First-principles data

* cubic La<sub>6</sub>Pd<sub>13</sub>Zn<sub>4</sub> (space group Im-3m): r²SCAN DOS at the Fermi level 0.39 per eV per atom
* rhombohedral Ca<sub>3</sub>TiTa<sub>3</sub>N<sub>8</sub> (space group R-3m): r²SCAN DOS at the Fermi level 0.15 per eV per atom
* monoclinic La<sub>4</sub>Bi<sub>2</sub>PTe (space group P2/m): r²SCAN+rVV10 DOS at the Fermi level 0.31 per eV per atom
* triclinic Y<sub>13</sub>Co<sub>2</sub> (space group P-1): r²SCAN DOS at the Fermi level 1.02 per eV per atom
* monoclinic Ta<sub>3</sub>Be<sub>2</sub>B<sub>4</sub> (space group C2/m): r²SCAN DOS at the Fermi level 0.17 per eV per atom
* tetragonal Pt<sub>5</sub>Au (space group P4/mmm): r²SCAN DOS at the Fermi level 1.23 per eV per atom
* hexagonal Sr<sub>2</sub>Mg<sub>17</sub> (space group P6<sub>3</sub>/mmc): r²SCAN DOS at the Fermi level 0.45 per eV per atom
* Fe2WSi (space group P4/mmm): r²SCAN DOS at the Fermi level 0.25 per eV per atom
* orthorhombic RhRuO<sub>4</sub> (space group Cmmm): r²SCAN DOS at the Fermi level 0.24 per eV per atom
* tetragonal NiCu<sub>4</sub>Au<sub>2</sub> (space group I4/mmm): r²SCAN DOS at the Fermi level 0.40 per eV per atom
* monoclinic Hf<sub>2</sub>TaC<sub>2</sub> (space group C2/c): r²SCAN DOS at the Fermi level 0.32 per eV per atom
* tetragonal SrYSn<sub>6</sub> (space group P4/mmm): r²SCAN DOS at the Fermi level 0.40 per eV per atom